Computed values

With r²SCAN, we obtain for GaRhO3 in R-3 an electron density of states mass of 3.2 m_e, an effective density of conduction states at 300 K of 1.4e+20 per cm³, a distance to the next conduction band of 0.63 eV, a hole mass of 6.1 m_e, a hole density of states mass of 18 m_e and an effective density of valence states at 300 K of 1.9e+21 per cm³.

Calculations on YSiBO5 in P31 with r²SCAN yield an electron density of states mass of 2.5 m_e, an effective density of conduction states at 300 K of 1e+20 per cm³, a distance to the next conduction band of 0.00 eV, a hole mass of 2.7 m_e, a hole density of states mass of 8.3 m_e and an effective density of valence states at 300 K of 6e+20 per cm³.

With r²SCAN+rVV10, we obtain for Sc2I2Cl in C2/m an electron density of states mass of 3.5 m_e, an effective density of conduction states at 300 K of 1.7e+20 per cm³, a distance to the next conduction band of 0.15 eV, a hole mass of 2.8 m_e, a hole density of states mass of 2.7 m_e and an effective density of valence states at 300 K of 1.1e+20 per cm³.

Calculations on GdBr2Cl in C2/m with r²SCAN+rVV10 yield an electron density of states mass of 42 m_e, an effective density of conduction states at 300 K of 6.9e+21 per cm³, a distance to the next conduction band of its spin of 0.03 eV, a hole mass of 2.1 m_e, a hole mass within layers of 3.3 m_e and a hole density of states mass of 3.0 m_e.